Relaxed structures from a DFT study of Pd on In's site in InAl7N8 (Cm)

They can include metastable forms and reference structures, such as a clean host or a free molecule. Learned potentials proposed many of the starting structures, and made any amorphous part.

A periodic cell (Al28In3N32Pd, charge +2, net moment 1 μB), relaxed in DD-RSH-CAM with forces of up to 0.15 eV/Å left:
64
Lattice="-5.0701 6.3149 5.4776 5.0701 6.3149 -5.4776 -5.1002 6.3149 -5.4806" pbc="T T T"
Al 0.011 11.074 -8.15
N -0.722 9.505 -7.463
Al -2.607 9.489 -7.319
Al -2.518 12.63 -7.296
N -0.59 12.63 -7.265
Al -2.607 15.77 -7.319
Al -0.059 6.315 -5.453
N 1.919 6.315 -5.462
N 2.115 9.443 -5.456
Al -5.069 9.484 -5.496
N -3.153 9.483 -5.459
In -0.014 9.469 -5.49
In -5.092 12.63 -5.473
N -2.984 12.63 -5.471
Al -5.069 15.776 -5.495
N -3.152 15.777 -5.459
N -3.188 6.315 -5.438
Al -0.017 12.63 -5.412
N -0.718 7.774 -4.49
N -5.68 7.881 -4.497
Al -2.59 7.934 -4.489
Al 2.501 7.869 -4.526
N -5.742 10.897 -4.478
Al -2.54 11.068 -4.518
Al -2.54 14.192 -4.518
N -5.742 14.362 -4.478
N -5.68 17.378 -4.497
N -0.658 11.159 -4.447
N -3.173 4.712 -2.688
Al -0.03 4.769 -2.741
N 1.902 4.762 -2.732
Al -5.059 7.87 -2.673
N -3.173 7.918 -2.688
Al -0.03 7.861 -2.741
N 1.902 7.868 -2.732
Al -5.112 11.017 -2.728
N -3.188 11.043 -2.708
Al 0.019 11.02 -2.731
Al -5.112 14.242 -2.728
N -3.188 14.217 -2.708
N -0.704 6.315 -1.952
N -5.792 9.439 -1.986
Al -7.635 12.63 -1.869
N -0.691 12.63 -1.949
Al -2.496 3.142 -1.813
N -0.573 3.163 -1.823
Al -2.582 6.315 -1.811
Al -2.496 9.488 -1.813
N -0.573 9.466 -1.823
N -5.715 12.63 -1.815
Al -2.65 12.63 -1.831
N -3.131 6.315 0.039
In -5.083 9.475 -0.012
N -2.955 9.501 0.021
Pd -0.052 12.63 -0.011
Al -2.523 4.72 0.948
Al -2.523 7.91 0.948
N -5.728 7.785 1.031
Al -7.66 11.011 0.988
Al -2.569 11.075 0.951
N -5.788 11.171 0.987
Al -5.051 7.925 2.746
N -3.16 4.739 2.762
N -3.16 7.891 2.762

A periodic cell (Al28In3N32Pd, charge +1, net moment 2 μB), relaxed in DD-RSH-CAM with forces of up to 0.11 eV/Å left:
64
Lattice="-5.0701 6.3149 5.4776 5.0701 6.3149 -5.4776 -5.1002 6.3149 -5.4806" pbc="T T T"
Al -0.009 11.053 -8.18
N -0.724 9.488 -7.447
Al -2.611 9.484 -7.316
Al -2.517 12.63 -7.307
N -0.593 12.63 -7.284
Al -2.611 15.775 -7.316
N -3.153 6.311 -5.455
N 1.936 6.315 -5.453
Pd 5.052 6.311 -5.475
Al -5.092 9.486 -5.474
N -3.157 9.488 -5.459
In -0.014 9.47 -5.482
N 2.106 9.457 -5.463
In -5.087 12.63 -5.485
N -2.978 12.629 -5.476
Al -5.09 15.773 -5.474
N -3.156 15.77 -5.459
Al -0.042 6.315 -5.448
Al -0.026 12.63 -5.423
N -0.717 7.772 -4.488
Al -2.595 7.926 -4.504
Al 2.541 7.888 -4.528
N -5.7 7.989 -4.485
N -5.745 10.929 -4.473
Al -2.539 11.065 -4.52
Al -2.539 14.193 -4.52
N -5.745 14.332 -4.473
N -5.693 17.274 -4.486
N -0.66 11.161 -4.448
N -3.18 4.713 -2.698
Al -0.03 4.765 -2.741
N 1.901 4.758 -2.734
Al -5.081 7.892 -2.704
N -3.181 7.917 -2.698
Al -0.03 7.865 -2.741
N 1.9 7.872 -2.733
Al -5.111 11.027 -2.725
N -3.184 11.045 -2.707
Al 0.005 11.043 -2.714
Al -5.111 14.233 -2.725
N -3.184 14.214 -2.708
N -0.711 6.315 -1.959
N -5.794 9.457 -1.969
Al -7.632 12.629 -1.86
N -0.672 12.631 -1.936
Al -2.499 3.149 -1.817
N -0.578 3.169 -1.824
Al -2.595 6.315 -1.82
Al -2.499 9.481 -1.817
N -0.578 9.462 -1.824
N -5.709 12.63 -1.807
Al -2.61 12.63 -1.822
N -3.14 6.315 0.032
In -5.083 9.475 -0.005
N -2.962 9.489 0.015
Al -2.525 4.727 0.949
Al -2.524 7.903 0.949
Al -2.529 11.058 0.95
N -5.729 7.784 1.029
Al -7.664 11.017 0.973
N -5.785 11.172 0.99
N -3.163 4.742 2.761
Al -5.065 7.903 2.763
N -3.163 7.887 2.762

A periodic cell (Al28In3N32Pd, net moment 3 μB), relaxed in DD-RSH-CAM:
64
Lattice="-5.0701 6.3149 5.4776 5.0701 6.3149 -5.4776 -5.1002 6.3149 -5.4806" pbc="T T T"
Al -0.026 11.05 -8.205
N -0.728 9.483 -7.444
Al -2.617 9.478 -7.312
Al -2.517 12.63 -7.304
N -0.595 12.63 -7.284
Al -2.617 15.781 -7.312
N -2.992 6.315 -5.471
N 1.899 6.315 -5.452
Al -5.107 9.459 -5.457
N -3.159 9.48 -5.455
In -0.008 9.475 -5.484
N 2.104 9.465 -5.47
In -5.091 12.63 -5.484
N -2.98 12.63 -5.471
Al -5.107 15.8 -5.457
N -3.159 15.78 -5.455
Al -0.055 6.315 -5.444
Al -0.031 12.63 -5.427
N -0.683 7.788 -4.473
Al -2.567 7.893 -4.526
Al 2.539 7.88 -4.533
N -5.744 7.986 -4.479
N -5.747 10.93 -4.475
Al -2.542 11.058 -4.519
N -0.662 11.162 -4.452
Al -2.542 14.202 -4.519
N -5.747 14.33 -4.475
N -5.744 17.274 -4.479
N -3.185 4.717 -2.71
Al -0.022 4.758 -2.732
N 1.899 4.757 -2.72
Al -5.096 7.895 -2.728
N -3.185 7.913 -2.71
Al -0.022 7.872 -2.732
N 1.899 7.873 -2.72
Al -5.107 11.028 -2.728
N -3.187 11.037 -2.711
Al -0.01 11.065 -2.704
Al -5.107 14.231 -2.728
N -3.187 14.223 -2.711
N -0.714 6.315 -1.958
N -5.798 9.462 -1.966
N -0.714 12.63 -1.936
Al -2.502 3.155 -1.824
N -0.58 3.163 -1.819
Al -2.603 6.315 -1.828
Al -2.502 9.474 -1.823
N -0.58 9.466 -1.819
Al -7.607 12.63 -1.829
N -5.681 12.63 -1.824
Al -2.611 12.63 -1.813
N -3.143 6.315 0.029
In -5.079 9.469 -0.006
N -2.966 9.48 0.008
Pd -10.153 12.63 -0.013
Al -2.531 11.064 0.944
Al -2.527 4.727 0.953
N -5.732 7.783 1.026
Al -2.527 7.903 0.953
Al -7.637 11.052 0.952
N -5.753 11.157 1.005
N -3.167 4.748 2.761
Al -5.08 7.879 2.774
N -3.167 7.882 2.761

A periodic cell (Al28In3N32Pd, charge -1, net moment 2 μB), relaxed in DD-RSH-CAM:
64
Lattice="-5.0701 6.3149 5.4776 5.0701 6.3149 -5.4776 -5.1002 6.3149 -5.4806" pbc="T T T"
Al -0.028 11.052 -8.21
N -0.731 9.476 -7.435
Al -2.62 9.474 -7.306
Al -2.512 12.63 -7.298
N -0.596 12.63 -7.274
Al -2.62 15.786 -7.306
N -2.959 6.315 -5.459
N 1.902 6.315 -5.454
N -3.163 9.474 -5.45
In 0.003 9.457 -5.488
N 2.112 9.462 -5.468
In -5.086 12.63 -5.48
N -2.977 12.63 -5.464
N -3.163 15.785 -5.45
Al -0.059 6.315 -5.437
Al -5.117 9.434 -5.439
Al -0.036 12.63 -5.43
Al -5.117 15.825 -5.439
N -0.679 7.788 -4.46
Al -2.575 7.874 -4.524
Al 2.57 7.876 -4.527
N -5.749 10.934 -4.478
Al -2.537 11.05 -4.519
N -0.657 11.141 -4.484
Al -2.536 14.21 -4.519
N -5.749 14.325 -4.478
N -5.741 7.996 -4.44
N -5.741 17.263 -4.44
N -3.18 4.718 -2.698
Al -0.02 4.753 -2.725
N 1.898 4.758 -2.711
Al -5.098 7.892 -2.732
N -3.18 7.912 -2.698
Al -0.02 7.877 -2.725
N 1.898 7.872 -2.711
Al -5.113 11.026 -2.73
N -3.2 11.026 -2.717
Al -0.026 11.083 -2.719
Al -5.114 14.233 -2.73
N -3.2 14.234 -2.717
N -0.763 12.63 -2.072
N -0.712 6.315 -1.952
N -5.801 9.468 -1.957
Al -2.499 3.154 -1.822
N -0.581 3.158 -1.818
Al -2.602 6.315 -1.824
Al -2.499 9.476 -1.822
N -0.581 9.471 -1.817
Al -7.618 12.63 -1.806
N -5.679 12.63 -1.826
Al -2.597 12.63 -1.835
N -3.144 6.315 0.033
In -5.067 9.488 -0.01
N -2.958 9.483 0.01
Al -2.527 4.726 0.956
N -5.727 7.804 0.994
Al -2.527 7.904 0.956
Al -7.645 11.071 0.954
Al -2.501 11.069 0.951
N -5.749 11.157 1.018
N -3.17 4.748 2.759
Al -5.096 7.862 2.759
N -3.17 7.882 2.759
Pd -5.063 6.314 5.422

A periodic cell (Al28In3N32Pd, charge -2, net moment 1 μB), relaxed in DD-RSH-CAM with forces of up to 0.15 eV/Å left:
64
Lattice="-5.0701 6.3149 5.4776 5.0701 6.3149 -5.4776 -5.1002 6.3149 -5.4806" pbc="T T T"
Al -0.04 11.057 -8.231
N -0.738 9.479 -7.43
Al -2.624 9.474 -7.298
Al -2.508 12.631 -7.297
N -0.595 12.631 -7.271
Al -2.617 15.783 -7.308
In 0.001 9.47 -5.481
N 2.102 9.468 -5.477
In -5.085 12.638 -5.482
N -2.975 12.628 -5.459
N -2.802 6.31 -5.435
Al -0.11 6.316 -5.428
N 1.852 6.317 -5.447
Al -5.132 9.415 -5.426
N -3.16 9.48 -5.444
Al -0.037 12.628 -5.423
N -3.152 15.774 -5.448
Al -5.116 15.859 -5.443
Al -2.569 7.876 -4.517
Al 2.589 7.868 -4.541
N -5.748 10.949 -4.487
Al -2.531 11.052 -4.505
N -0.652 11.148 -4.461
Al -2.535 14.207 -4.512
N -5.751 14.33 -4.485
N -0.67 7.81 -4.446
N -5.769 8.029 -4.446
N -5.758 17.249 -4.445
Al -5.118 7.896 -2.769
N -3.186 4.72 -2.7
Al -0.012 4.75 -2.717
N 1.902 4.76 -2.702
N -3.189 7.913 -2.697
Al -0.015 7.883 -2.721
N 1.898 7.869 -2.703
Al -5.12 11.024 -2.737
N -3.214 11.02 -2.713
Al -0.031 11.109 -2.659
Al -5.121 14.242 -2.737
N -3.218 14.248 -2.719
N -0.847 12.648 -2.084
N -0.714 6.316 -1.955
N -5.802 9.473 -1.951
Al -2.506 3.16 -1.822
N -0.587 3.166 -1.815
Al -2.609 6.318 -1.828
Al -2.505 9.472 -1.821
N -0.59 9.463 -1.817
Al -7.609 12.616 -1.792
N -5.668 12.633 -1.845
Al -2.641 12.637 -1.813
N -3.145 6.317 0.032
In -5.064 9.482 -0.011
N -2.962 9.482 0.01
Al -2.493 11.086 0.938
Al -2.524 4.722 0.953
N -5.726 7.801 1.001
Al -2.527 7.908 0.959
Al -7.63 11.064 0.956
N -5.732 11.134 1.037
N -3.162 4.744 2.75
Al -5.12 7.86 2.778
N -3.18 7.877 2.768
Pd -4.896 6.168 5.255

A periodic cell (Al28In3N32Pd, charge -3), relaxed in DD-RSH-CAM with forces of up to 0.10 eV/Å left:
64
Lattice="-5.0701 6.3149 5.4776 5.0701 6.3149 -5.4776 -5.1002 6.3149 -5.4806" pbc="T T T"
Al -0.053 11.067 -8.247
N -0.73 9.489 -7.422
Al -2.613 9.487 -7.315
Al -2.506 12.64 -7.293
N -0.593 12.64 -7.259
Al -2.613 15.793 -7.315
N -3.148 9.495 -5.451
In 0.008 9.488 -5.477
N 2.106 9.465 -5.489
In -5.08 12.639 -5.482
N -2.971 12.64 -5.457
N -3.148 15.784 -5.451
N -2.642 6.325 -5.42
Al -0.232 6.325 -5.438
N 1.805 6.325 -5.449
Al -5.121 9.374 -5.44
Al -0.031 12.64 -5.408
Al -5.121 15.905 -5.44
Al -2.565 7.898 -4.52
Al 2.576 7.856 -4.55
N -5.736 10.934 -4.508
Al -2.526 11.064 -4.503
N -0.647 11.161 -4.451
Al -2.526 14.216 -4.502
N -5.736 14.345 -4.508
N -0.662 7.848 -4.423
N -5.786 8.016 -4.435
N -5.785 17.264 -4.435
Al -5.123 7.897 -2.769
N -3.192 4.727 -2.7
Al -0.01 4.751 -2.711
N 1.899 4.777 -2.696
N -3.192 7.922 -2.7
Al -0.01 7.899 -2.711
N 1.898 7.872 -2.696
Al -5.139 11.032 -2.746
N -3.233 11.022 -2.725
Al -5.138 14.247 -2.746
N -3.233 14.258 -2.724
Al -0.017 11.135 -2.629
N -0.9 12.639 -2.094
N -0.714 6.325 -1.955
N -5.8 9.476 -1.944
N -5.694 12.64 -1.884
Al -2.506 3.159 -1.831
N -0.59 3.173 -1.813
Al -2.609 6.325 -1.837
Al -2.506 9.49 -1.831
N -0.59 9.477 -1.813
Al -7.701 12.64 -1.795
Al -2.676 12.64 -1.802
N -3.135 6.325 0.023
In -5.062 9.477 0.001
N -2.964 9.5 -0.012
Al -2.509 4.715 0.934
Al -2.509 7.934 0.934
Al -2.494 11.109 0.928
N -5.717 7.804 1.027
Al -7.634 11.067 0.958
N -5.732 11.116 1.054
N -3.149 4.727 2.711
N -3.149 7.923 2.711
Al -5.087 7.829 2.849
Pd -4.718 6.327 5.091

A periodic cell (Al28In3N32Pd, charge -2, atomic moments summing to 0.8 μB), relaxed in r2SCAN with forces of up to 0.11 eV/Å left:
64
Lattice="-5.0701 6.3149 5.4776 5.0701 6.3149 -5.4776 -5.1002 6.3149 -5.4806" pbc="T T T"
Al -0.044 11.053 -8.248
N -0.732 9.479 -7.434
Al -2.614 9.48 -7.312
Al -2.509 12.629 -7.297
N -0.593 12.626 -7.269
Al -2.625 15.786 -7.298
Al -5.107 9.385 -5.46
N -3.149 9.485 -5.451
In 0.006 9.469 -5.488
N 2.114 9.459 -5.466
In -5.082 12.616 -5.479
N -2.969 12.633 -5.459
N -2.804 6.322 -5.415
Al -0.109 6.315 -5.428
N 1.85 6.311 -5.448
Al -0.034 12.634 -5.418
N -3.161 15.785 -5.443
Al -5.128 15.852 -5.429
Al -2.556 7.892 -4.515
Al 2.57 7.852 -4.543
N -5.752 7.981 -4.454
N -5.751 10.91 -4.488
Al -2.54 11.051 -4.512
N -0.659 11.15 -4.466
Al -2.534 14.211 -4.502
N -5.747 14.317 -4.489
N -5.759 17.259 -4.458
N -0.659 7.812 -4.437
N -3.191 4.719 -2.693
Al -0.011 4.748 -2.72
N 1.902 4.764 -2.709
Al -5.103 7.879 -2.748
N -3.186 7.909 -2.698
Al -0.008 7.881 -2.711
N 1.906 7.871 -2.707
Al -5.129 11.017 -2.736
N -3.227 11.009 -2.721
Al -0.045 11.082 -2.687
Al -5.127 14.232 -2.735
N -3.222 14.242 -2.712
N -0.87 12.607 -2.078
N -0.714 6.314 -1.955
N -5.812 9.456 -1.96
Al -2.507 3.156 -1.821
N -0.594 3.173 -1.821
Al -2.605 6.312 -1.824
Al -2.507 9.473 -1.824
N -0.587 9.463 -1.812
N -5.681 12.625 -1.84
Al -2.665 12.621 -1.815
Al -7.632 12.651 -1.788
N -3.145 6.311 0.034
In -5.07 9.469 -0.002
N -2.963 9.48 -0.002
Al -2.523 7.909 0.948
Al -2.479 11.08 0.932
Al -2.528 4.72 0.961
N -5.723 7.792 1.034
Al -7.639 11.062 0.969
N -5.741 11.136 1.032
N -3.153 7.894 2.741
N -3.18 4.754 2.769
Al -5.089 7.835 2.845
Pd -4.867 6.465 5.197
